Within DFT (LDA), GaAl₂BN₄ in I4̄ is found to have a mean atomic volume of 9.2 Å³/atom. Ba2CaB2S6 in C2/m was studied in SevenNet-l3i5+D3(BJ) (machine-learned potential), where its mean atomic volume equals 23.6 Å³/atom. Ti₂W₃ in R3̄m (+1% isotropic strain within the (0001) plane) was studied in DFT-r2SCAN, where its mean atomic volume equals 16.1 Å³/atom. TiSnTe₄ in I4̄ was studied in PET-OMAD-S (machine-learned potential), where its mean atomic volume equals 33.4 Å³/atom.